DFT results

At the r2SCAN+rVV10 level, Al1 Ca1 Pd1 Sr1 in R3m shows a single-layer total magnetization of 0.04 μB per formula unit, a layer height h from lowest to highest nucleus of 3.91 angstrom, a layer strain upon isolation from the bulk of 1.5 %, an interlayer d-spacing of the bulk of 7.79 angstrom and a shortest interlayer contact distance d$_{min}$ of 4.41 angstrom.

According to DFT (r2SCAN), a C–Si defect pair ($\mathrm{C_{N}}$–$\mathrm{Si_{Ga}}$) in GaN (gallium nitride) has a lowest obtained energy ΔE$_{min}$ at 3.23 Å defect spacing and charge 0, measured from the closest-pair configuration of 0.40 eV, a lowest obtained energy ΔE$_{min}$ at 3.73 Å defect spacing and charge 0, measured from the closest-pair configuration of 0.38 eV, a lowest obtained energy ΔE$_{min}$ at 3.74 Å defect spacing and charge 0, measured from the closest-pair configuration of 0.36 eV and a lowest obtained energy ΔE$_{min}$ at 4.54 Å defect spacing and charge 0, measured from the closest-pair configuration of 0.36 eV.

At the r2SCAN with HSE06 band edges level, a Se-site vacancy ($\mathrm{V_{Se}}$) in S2 Se1 Zn3 in Cc (remark: further charges may be stable) shows a transition level ε(+2/0) measured from the VBM of 1.55 eV, a transition level ε(+2/0) measured down from the CBM of 1.43 eV, a transition level ε(0/−2) measured from the VBM of 2.57 eV and a transition level ε(0/−2) measured down from the CBM of 0.42 eV.

At the DFT (r2SCAN) level, N2 Sc1 Zr1 in P4/mmm shows an E$_{f}$ of -2.1 eV per atom.

At the PBE0 level, a Ba–W defect pair ($\mathrm{Ba_{Hf}}$–$\mathrm{W_{Hf}}$) in monoclinic hafnium oxide shows a transition level ε(+1/0) measured from the VBM of 1.41 eV, a transition level ε(0/−1) measured from the VBM of 3.79 eV and a transition level ε(−1/−2) measured from the VBM of 4.43 eV.

At the hybrid DFT (HSE06) level, N on O's site in Pb5Zr4TiO15 in Cm (site 2a at 0.4 0 0.42) shows a transition level ε(+3/+2) measured from the VBM of 1.21 eV and a transition level ε(+3/+2) measured down from the CBM of 2.78 eV.

According to DFT (r2SCAN), the (0001) facet of As4 Ca3 Cu2 Mg2 in P$\bar{3}$m1 (Mg termination above As) has an out-of-plane displacement of outer magnesium atoms (positive away from the slab centre) of -0.12 angstrom.

According to DFT (r2SCAN), the (111) facet of Al2 Pd1 in Fm$\bar{3}$m (Al termination above Pd) has a vacuum work function of 4.1 eV.